DFT results

| formula | symmetry | method | remark | formation energy [eV/atom] | experiment |
|---|---|---|---|---|---|
| orthorhombic ordered Al0.5In1.5SbBi | No. 42 | DFT-PBEsol | - | 0.00 | - |
| V4C2As3P | Pm | rVV10 | - | -0.33 | - |
| tetragonal Ga6AgBa | No. 123 | DFT-PBEsol | - | -0.33 | - |
| rhombohedral ordered AlSb0.625As0.375 | No. 146 | MS1 | - | -0.20 | - |
| trigonal Ga2Ir2YMg | No. 164 | DFT-PBEsol | - | -0.64 | - |
| tetragonal Au6PdAl | No. 139 | WC | doubtful: it includes the strain energy of another functional's geometry | -0.22 | - |
| trigonal ordered Mg0.25Zn0.75Se0.5Te0.5 | No. 156 | DFT-PBEsol | - | -0.59 | - |
| orthorhombic AuMgBa2 | No. 38 | DFT (LDA) | - | -0.37 | - |
| monoclinic ordered RhAsSe0.25S0.75 | No. 8 | DFT-r2SCAN | - | -0.70 | - |
| orthorhombic NiRhSr | No. 74 | DFT-HSE06 | - | -0.13 | - |
| Mg3ZnSe4 | P-43m | MACE-MPA-0 (machine-learned potential) | - | -1.12 | - |
| AuInSn | P42/mmc | DFT-HSE06 | - | -0.17 | - |
| monoclinic C2BiO3 | No. 12 | r²SCAN+D4 | doubtful: it includes the strain energy of another functional's geometry | -0.93 | - |
| tetragonal Mo6VTi | No. 123 | DFT-HSE06 | doubtful: it includes the strain energy of another functional's geometry | -0.10 | - |
| tetragonal PdRhTi4 | No. 123 | rev-vdW-DF2 | - | -0.56 | - |
| Mo6AlSi | Pm-3 | PET-MAD-S 1.6 (machine-learned potential) | - | -0.29 | - |
| Ir2NiAgAl4 | Cmmm | r²SCAN+rVV10 | - | -0.64 | - |
| tetragonal MgCsP | No. 129 | SCAN | - | -0.79 | - |
| monoclinic ZnMgSb2O7 | No. 5 | r²SCAN-L | - | -1.66 | - |
| tetragonal CuNi3Fe2 | No. 123 | DFT (LDA) | doubtful: it includes the strain energy of another functional's geometry | -0.01 | - |
| Zn2ScPd3 | P4/mmm | BEEF-vdW | - | -0.67 | - |
| monoclinic zirconium tungstate | No. 12 | rVV10 | - | -2.64 | - |
| tetragonal In2RhSc3 | No. 123 | DFT-r2SCAN | - | -0.72 | - |
| rhombohedral Au3SbSeTe3 | No. 160 | DFT-HSE06 | - | 0.06 | - |
| orthorhombic Ga2Al3CuO8 | No. 44 | PBEsol+D3(BJ) | - | -2.36 | - |
| Ag2CuSbTe4 | I-42m | DFT-PBEsol | - | 0.03 | - |
| Rb4H4TeSSe2 | Cm | optPBE-vdW | - | -0.73 | - |
| tetragonal AlLi2CaS4 | No. 121 | DFT-r2SCAN | - | -1.45 | - |
| trigonal Sn2BaTe3 | No. 164 | TM | - | -0.77 | - |
| tetragonal InPdZr2 | No. 123 | SevenNet-l3i5 (machine-learned potential) | - | -0.48 | - |
| rhombohedral platinum dioxide | No. 166 | r²SCAN+D3(BJ) | - | -0.56 | PtO2 (phase not stated): formation enthalpy -133.3 kJ/mol |
| cubic PtTiNb6 | No. 200 | SG4 | - | -0.22 | - |